DFT results

1. reconstructed clean monoclinic HfO2(001) in which each replaced O then gave way to 2 Cl, at 0.9 per nm², recoil ejection of HfCl from the surface, center-of-mass impulse on HfCl along the outward normal, with its Hf atom 1.77 Å below the highest atom and 4 Hf-O bonds to the substrate, cell area 1.06 nm², T = 0 K: r²SCAN (remark: on a coarse k-mesh that may miss the band edges) calculated band gap E_g of the slab prior to recoil 4.29 eV